{"compound": "Cu5GaAl2", "space_group": "I4/mmm", "method": "N12", "remark": "doubtful: it includes the strain energy of another functional's geometry", "formation energy from the elements [eV per atom]": -0.17}
{"compound": "Mg₃PdGa₂Al₃", "space_group": "No. 189", "system": "(101̄0) surface plane, 17.8 Å thin film", "method": "r²SCAN", "mean nearest-neighbour distance [Å]": 2.636, "slab thickness between the outermost nuclei [Å]": 16.30, "shortest interatomic contact [Å]": 2.539}